Within rev-vdW-DF2, N₂_ads → 2 N_ads on Ir(111) (NH precoverage = 7.8 nm⁻²) (1.03 nm² of surface per periodic cell) (remark: this method missed its lab check on clean surfaces' barriers; the layer rearranges into a higher form than its reference, and a lower one may exist) is found to have an activation barrier relative to the adsorbed reactant of 3.51 eV, a reverse Ea relative to isolated adsorbed products of 1.88 eV, an apparent activation energy relative to the gas-phase reactant of 3.07 eV and an ETS(covered) − ETS(clean), both relative to the gas phase of 1.25 eV. SiBr₃I* → SiBr₃* + I* on the Si-terminated Mo₃Si(110) surface was studied in RPBE//rev-vdW-DF2 (remark: DFT didn't follow the whole path; the reactant is unbound in this method, so this means little), where its activation barrier relative to the adsorbed reactant equals 0.08 eV. Within RPBE//rev-vdW-DF2, H abstraction from adsorbed cyclo[CH₂CH₂CH₂CHCH] giving adsorbed cyclo[CH₂CH₂CHCHCH] and adsorbed H on Ru/Si-terminated CsCl-type RuSi(110) (remark: the reactant is unbound in this method, so this means little) is found to have an activation barrier relative to the adsorbed reactant of 1.10 eV. the Al(C₂H₅)₂Cl* fragmentation step giving Al(C₂H₅)Cl* + C₂H₅* on an IrAl(110) slab with an Al/Ir mixed termination was studied in rev-vdW-DF2 (remark: this method missed its lab check), where its activation barrier relative to the adsorbed reactant equals 0.06 eV and its apparent activation energy relative to the gas-phase reactant equals -2.06 eV. the elementary step CHNH* → HCN* + H* on the Si-terminated (011) surface of PtSi (axes b < a < c) was studied in rev-vdW-DF2 (remark: this method missed its lab check), where its activation barrier relative to the adsorbed reactant equals 1.44 eV. Within r2SCAN+rVV10//rev-vdW-DF2, CH₃C(C)O* → CH₃CC* + O* on the Al-terminated RuAl(100) surface (remark: the same calculation in rev-vdW-DF2 missed its lab check) is found to have an activation barrier relative to the adsorbed reactant of 1.63 eV. *CHCHCHCH(CH)O → *CHCHCHCH(C)O + *H over Mo(111) was studied in rev-vdW-DF2 (remark: this method missed its lab check), where its activation barrier relative to the adsorbed reactant equals 0.22 eV. HfCl₂* → HfCl* + Cl* on Hf/N-terminated HfN(100) was studied in optB88-vdW//rev-vdW-DF2 (remark: the same calculation in rev-vdW-DF2 missed its lab check), where its activation barrier relative to the adsorbed reactant equals 1.24 eV. SiHCl* → SiH* + Cl* on Ni/Si-terminated NiSi(111) was studied in r2SCAN+rVV10//rev-vdW-DF2 (remark: the same calculation in rev-vdW-DF2 missed its lab check), where its activation barrier relative to the adsorbed reactant equals 0.24 eV. the reaction Sc(C2H5)Cp2* → Sc(C2H4)Cp2* + H* on Al/Sc-terminated Al3Sc(111) was studied in rev-vdW-DF2 (remark: this method missed its lab check), where its activation barrier relative to the adsorbed reactant equals 0.92 eV. Within RPBE//rev-vdW-DF2, cleavage of hydrogen from surface-bound N(CH₃)₂, with CH₃NCH₂ and H both staying adsorbed, on θ-CuAl₂(001) terminated by aluminum (remark: the barrier may be too low, as DFT didn't follow the whole path) is found to have an activation barrier relative to the adsorbed reactant of 0.89 eV. Within RPBE//rev-vdW-DF2, cyclo[C(CHCH₃)CHCHCHCH]* → cyclo[C(CHCH₂)CHCHCHCH]* + H* on Al/Co-terminated CoAl(110) is found to have an activation barrier relative to the adsorbed reactant of 0.55 eV and an apparent activation energy relative to the gas-phase reactant of -0.24 eV. the elementary step Co(CO)₃(NO)* → Co(CO)₃* + NO* over the Si termination of CoSi₂(111) in the presence of preadsorbed oxygen (2.7 atoms/nm²) (1.12 nm² of surface per periodic cell) was studied in r2SCAN+rVV10//rev-vdW-DF2 (remark: the same calculation in rev-vdW-DF2 missed its lab check on clean surfaces' barriers; the surface itself rearranges; DFT didn't follow the whole path), where its activation barrier relative to the adsorbed reactant equals 0.66 eV, its reverse Ea relative to isolated adsorbed products equals 2.91 eV and its apparent activation energy relative to the gas-phase reactant equals 0.05 eV. Within RPBE//rev-vdW-DF2, CCHCO* → CHC* + CO* on Ru(101̄5) is found to have an activation barrier relative to the adsorbed reactant of 0.00 eV. the reaction Al(iPr-amd)(CH3)* → Al(CH3)* + iPr-amd* on Cu(111) (iPr-amd: N,N'-diisopropylacetamidinate) was studied in rev-vdW-DF2 (remark: this method missed its lab check; the saddle has no imaginary mode on a rigid slab), where its activation barrier relative to the adsorbed reactant equals 1.27 eV. Within optB88-vdW//rev-vdW-DF2, *CH₃NH → *CH₃ + *NH on the Si-terminated (101̄2) facet of TaSi₂ (remark: the same calculation in rev-vdW-DF2 missed its lab check; the surface itself rearranges) is found to have an activation barrier relative to the adsorbed reactant of 2.07 eV.